With DFT (r2SCAN), we obtain for ZrIrNiSn [#160] (+1.2% axial strain in the [11-20] direction) (remark: doubtful) a volume per atom of 16.6 Å³/atom.